DFT results

4H-SiC in P63mc, interstitial Ir, net spin 0 μB at charge +1 and 1 μB at charge 0 / r2SCAN / mass-weighted structural difference ΔQ = (Σ mi ΔR_i²)^½ between charge states +1 and 0 3.48 amu^½ Å / max. atomic displacement, +1/0 0.42 Å
β-Si3N4 in P63/m, Ge on Si's site next to a vacancy of N, on the N site with 3 Si neighbours at a mean 1.73 Å, net spin 0 μB at charge +1 and 1 μB at charge 0, in a metastable form at charge +1 / DD-r²SCAN / mass-weighted structural difference ΔQ = (Σ mi ΔR_i²)^½ between charge states +1 and 0 2.32 amu^½ Å / max. atomic displacement, +1/0 0.27 Å
m-hafnia, C(i) center, net magnetization 1 μB (q = -1), 0 μB (q = -2), metastable geometry for q = -1 / HISS (remark: one charge is never the lowest (negative U)) / mass-weighted structural difference ΔQ = (Σ mi ΔR_i²)^½ between charge states -1 and -2 2.91 amu^½ Å / max. atomic displacement, -1/-2 0.28 Å
alpha-quartz SiO2 in P3221, Hg on Si's site, net spin 0 μB at charge 0 and 1 μB at charge -1, in a metastable form at charge -1 / DD-r²SCAN / mass-weighted structural difference ΔQ = (Σ mi ΔR_i²)^½ between charge states 0 and -1 11.29 amu^½ Å / max. atomic displacement, 0/-1 1.31 Å
alpha-gallium nitride, (V(Ga)–As(N)) defect complex, spin magnetic moments of 1 and 0 μB in charge states -2 and -3, respectively / r2SCAN (remark: one charge would lose its carrier to a band) / mass-weighted structural difference ΔQ = (Σ mi ΔR_i²)^½ between charge states -2 and -3 1.63 amu^½ Å / max. atomic displacement, -2/-3 0.16 Å